r2SCAN + spin-orbit coupling predicts that monoclinic Ca<sub>3</sub>Ce<sub>2</sub>TiAs<sub>6</sub> (C2/m, No. 12) has a SOC-induced valence-band spin splitting of 0.00 meV, an α (VB spin splitting) of 0.00 eV Å, a conduction-band spin splitting of 0.00 meV and a spin-splitting coefficient α for conduction electrons of 0.00 eV Å.
r2SCAN + spin-orbit coupling predicts that LiAgCu2O2 (Ibam) has a SOC-induced valence-band spin splitting of 0.00 meV, an α (VB spin splitting) of 0.00 eV Å, a conduction-band spin splitting of 0.00 meV and a spin-splitting coefficient α for conduction electrons of 0.00 eV Å.
r2SCAN + spin-orbit coupling predicts that cubic Cs<sub>2</sub>YbFe(CN)<sub>6</sub> (Fm-3m, No. 225) has a SOC-induced valence-band spin splitting of 0.00 meV, an α (VB spin splitting) of 0.00 eV Å, a conduction-band split-off energy of 0.061 eV, a conduction-band spin splitting of 0.00 meV and a spin-splitting coefficient α for conduction electrons of 0.00 eV Å.
r2SCAN + spin-orbit coupling predicts that triclinic ZnGa<sub>2</sub>Te<sub>2</sub>Se<sub>2</sub> (P1, No. 1) has a SOC-induced valence-band spin splitting of 6 meV, an α (VB spin splitting) of 0.23 eV Å, a conduction-band spin splitting of 0.00 meV and a spin-splitting coefficient α for conduction electrons of 0.28 eV Å.
r2SCAN + spin-orbit coupling gives triclinic C<sub>16</sub>H<sub>15</sub>N<sub>3</sub>O<sub>6</sub> (P1, No. 1) a SOC-induced valence-band spin splitting of 0.00 meV and a conduction-band spin splitting of 0.00 meV.
r2SCAN + spin-orbit coupling predicts that trigonal CsHgTaCl<sub>6</sub> (P312, No. 149) has a SOC-induced valence-band spin splitting of 5 meV, a conduction-band spin splitting of 15 meV and a spin-splitting coefficient α for conduction electrons of 0.17 eV Å.
r2SCAN + spin-orbit coupling gives triclinic C<sub>17</sub>H<sub>16</sub>N<sub>4</sub>S (P-1, No. 2) a SOC-induced valence-band spin splitting of 0.00 meV, an α (VB spin splitting) of 0.00 eV Å, a conduction-band spin splitting of 0.00 meV and a spin-splitting coefficient α for conduction electrons of 0.00 eV Å.
r2SCAN + spin-orbit coupling gives triclinic C<sub>20</sub>H<sub>14</sub>F<sub>2</sub>O<sub>3</sub> (P-1, No. 2) a SOC-induced valence-band spin splitting of 0.00 meV, an α (VB spin splitting) of 0.00 eV Å, a conduction-band spin splitting of 0.00 meV and a spin-splitting coefficient α for conduction electrons of 0.00 eV Å.
r2SCAN + spin-orbit coupling gives orthorhombic NaB<sub>15</sub> (I2<sub>1</sub>2<sub>1</sub>2<sub>1</sub>, No. 24) a SOC-induced valence-band spin splitting of 1 meV and a conduction-band spin splitting of 0.00 meV.
r2SCAN + spin-orbit coupling predicts that triclinic KTe<sub>2</sub>F<sub>9</sub> (P-1, No. 2) has a SOC-induced valence-band spin splitting of 0.00 meV, an α (VB spin splitting) of 0.00 eV Å, a conduction-band spin splitting of 0.00 meV and a spin-splitting coefficient α for conduction electrons of 0.00 eV Å.
r2SCAN + spin-orbit coupling gives tetragonal RbLiCdS<sub>2</sub> (I-4m2, No. 119) a SOC-induced valence-band spin splitting of 0.00 meV and a conduction-band spin splitting of 0.00 meV.
r2SCAN + spin-orbit coupling predicts that monoclinic Cs<sub>3</sub>Ba<sub>2</sub>PaS<sub>6</sub> (C2/m, No. 12) has a SOC-induced valence-band spin splitting of 0.00 meV, an α (VB spin splitting) of 0.00 eV Å, a conduction-band spin splitting of 0.00 meV and a spin-splitting coefficient α for conduction electrons of 0.00 eV Å.